Simulation summary

* ordered Cd0.8Zn0.2S (I-4, #82), Br-for-S substitution (next to 4 Cd), 1 of 15 replaced: WC (remark: doubtful: it includes the strain energy of another functional's geometry) ΔE_sub 0.85 eV
* LaCo2SiP (I4mm, #107), (100) face, d_slab = 5.9 Å: MACE-MPA-0 (machine-learned potential) surface energy per unit area 1.50 J/m^2
* In2AlAs2Sb (I-4m2, #119), (100) face, d_slab = 6.5 Å: HSE06 calculated minimum direct band gap 1.164 eV
* Ba8Zn4N4SbAs2P (Cm, #8): HSE06 average distance from P to its 2 nearest neighbors 2.389 Å, average distance from Sb to its 2 nearest neighbors 2.670 Å
* L12 MnNi3 (Pm-3m): r2SCAN (remark: doubtful: the average over energy may be far from the value at the Fermi level itself, and can even change the other way) average DOS within approximately ±0.4 eV of the Fermi level 0.633 states/eV per atom, spin polarization ratio near the Fermi energy -27.89 %
* Ti4AuIn3 (P4/mmm, #123), (110) face, d_slab = 8.3 Å: HSE06 average DOS within approximately ±0.2 eV of the Fermi level 0.755 states/eV per atom
* Ac2Cd2AsPO2 (Imma, #74): PBEsol electron band mass 0.20 m₀
* BaGa2Ge2 (I4/mmm), (100) surface, 4.5 Å film: PBEsol surface energy per unit area 0.66 J/m^2